DFT results

Task: estimate the DFT-HSE06 result for the $\mathrm{Pd_{Ga}}$ defect in β-Ga$_2$O$_3$ (C2/m) (charge -1, spin 1, on the Ga site with 6 O at a mean 2.00 Å, about Cs symmetry, nucleus: Ga with 4 O at 1.79 to 1.87 Å, 3.4 Å from the atom with the most spin, mean of 2 alike) (remark: the isotropic part lacks core polarization).
Answer: ⁶⁹Ga A-tensor eigenvalue of least magnitude 8.04 MHz, ⁶⁹Ga A-tensor eigenvalue of intermediate magnitude 8.88 MHz and gallium-69 hyperfine parameter along the principal axis of strongest coupling 11.5 MHz

Task: estimate the DFT-HSE06 result for the $\mathrm{Ta_{Ga}}$ defect in gallium phosphide GaP (charge 0, spin 1, about Td symmetry, nucleus: Ga with 4 P at 2.35 to 2.37 Å, 3.89 Å from the atom with the most spin, mean of 12 alike) (remark: the isotropic part lacks core polarization).
Answer: ⁶⁹Ga A-tensor eigenvalue of least magnitude 80.5 MHz, ⁶⁹Ga A-tensor eigenvalue of intermediate magnitude 80.6 MHz and gallium-69 hyperfine parameter along the principal axis of strongest coupling 89.1 MHz

Task: estimate the DFT-HSE06 result for $\mathrm{S_{N}}$–$\mathrm{Mn_{Ga}}$ in gallium nitride GaN (charge 0, spin 5/2, about Cs symmetry, nucleus: Ga with 3 N at 1.91 to 1.92 Å and 1 S at 2.23 Å, 3.72 Å from the atom with the most spin, mean of 2 alike) (remark: the isotropic part lacks core polarization).
Answer: ⁶⁹Ga A-tensor eigenvalue of least magnitude 2.75 MHz, ⁶⁹Ga A-tensor eigenvalue of intermediate magnitude 3.16 MHz and gallium-69 hyperfine parameter along the principal axis of strongest coupling 4.46 MHz

Q: What does DFT-HSE06 give for $\mathrm{Zn_{Ga}}$–$\mathrm{Si_{As}}$ in gallium arsenide GaAs (charge -1, spin 1/2, about C3v symmetry, nucleus: Ga with 1 Si at 2.38 Å and 3 As at 2.46 to 2.49 Å, 2.38 Å from the atom with the most spin, mean of 3 alike) (remark: the isotropic part lacks core polarization)?
A: The ⁶⁹Ga A-tensor eigenvalue of least magnitude is -7.62 MHz, the ⁶⁹Ga A-tensor eigenvalue of intermediate magnitude is -18.1 MHz and the gallium-69 hyperfine parameter along the principal axis of strongest coupling is -21.6 MHz.

Task: estimate the DFT-HSE06 result for $\mathrm{Co_{i}}$–$\mathrm{Ga_{Si}}$ in Si (charge 0, spin 1, about C3v symmetry, nucleus: Ga with 4 Si at 2.35 to 2.45 Å and 1 Co at 2.43 Å, part of the defect, 2.43 Å from the atom with the most spin) (remark: the isotropic part lacks core polarization).
Answer: ⁶⁹Ga A-tensor eigenvalue of least magnitude -6.84 MHz, ⁶⁹Ga A-tensor eigenvalue of intermediate magnitude 6.91 MHz and gallium-69 hyperfine parameter along the principal axis of strongest coupling 6.91 MHz

Task: estimate the DFT-HSE06 result for $\mathrm{Ga_{Sn}}$–$\mathrm{Ga_{Sn}}$ in rutile SnO$_2$ (charge -1, spin 1/2, about Cs symmetry, nucleus: Ga with 6 O at 1.92 to 2.17 Å, part of the defect, 2.17 Å from the atom with the most spin) (remark: the isotropic part lacks core polarization).
Answer: ⁶⁹Ga A-tensor eigenvalue of least magnitude -31.6 MHz, ⁶⁹Ga A-tensor eigenvalue of intermediate magnitude -32.0 MHz and gallium-69 hyperfine parameter along the principal axis of strongest coupling -32.5 MHz